Compound, Functional, Remark, Thermochemical threshold at 0 K [eV]
gas-phase ion-pair formation e⁻ + GeCl3(OEt) → GeCl3⁻ + OEt⁺ (rearranged) + e⁻, ωB97M-V//ωB97X-D3(BJ), not checked against measurements, 5.98
gas-phase dissociative ionization e⁻ + SiF3(NMe2) → SiF2(NMe2) + F⁺ + 2 e⁻, CCSD(T)//ωB97X-D3(BJ), not checked against measurements, 24.37
gas-phase electron-impact dissociative ionization e + MgH(NH2) → MgH⁺ + NH2 + 2e, r²SCAN-D4//ωB97X-D3(BJ), not checked against measurements, 10.47
gas-phase dissociative electron attachment e⁻ + Y(MeCp)3 → Y(MeCp)2 + MeCp⁻, ωB97M-V//ωB97X-D3(BJ), not checked against measurements, 2.50
loss of Cl⁻ from Zr(GeH3)Cl3 on gas-phase electron attachment to leave neutral Zr(GeH3)Cl2, PBE0-D3(BJ)//ωB97X-D3(BJ), not checked against measurements, 1.55
gas-phase electron-impact dissociative ionization e + Co(CO)2(NO)(OH2) → Co(CO)(NO)(OH2)⁺ + CO + 2e, B2GP-PLYP-D3(BJ)//ωB97X-D3(BJ), not checked against measurements; an electronic state is unsure, 8.61
gas-phase dissociative electron attachment e⁻ + ZrCpF → ZrF⁻ + Cp, B2GP-PLYP-D3(BJ)//ωB97X-D3(BJ), not checked against measurements; spin-contaminated, 4.12
gas-phase electron-impact dissociative ionization e + AsCl2(SH) → AsCl(SH)⁺ + Cl + 2e, r²SCAN-D4//ωB97X-D3(BJ), not checked against measurements, 11.12
the gas-phase dissociative electron attachment e⁻ + SiClBr3 → SiClBr2⁻ + Br, PBE0-D3(BJ)//ωB97X-D3(BJ), not checked against measurements, 0.80
the gas-phase dissociative ionization e⁻ + Hf(NMe2)3(OMe) → Hf(NMe2)2(OMe) + NMe2⁺ + 2 e⁻, B2GP-PLYP-D3(BJ)//ωB97X-D3(BJ), "not checked against measurements; a ground state's spin is unsure; the ion is taken intact, though it has a lower isomer", 12.96
gas-phase dissociative ionization e⁻ + SeH(OtBu) → SeH⁺ + OtBu + 2 e⁻, B2GP-PLYP-D3(BJ)//ωB97X-D3(BJ), not checked against measurements, 11.94
gas-phase ion-pair formation e⁻ + SiMe2(iPr) → SiMe2⁻ + iPr⁺ + e⁻, ωB97M-V//ωB97X-D3(BJ), not checked against measurements, 9.14